Computed values

formula & system & theory & remark & shortest adsorbate–surface N–Ti distance [Å] \\
\hline
HfCp(NMe2)3 adsorbed on TiN(111), with a full layer of O in the places of the next N & molecularly adsorbed at 0.68 per nm² & vdW-DF2 & an idealized termination; a bond of the surface opens & 2.10 \\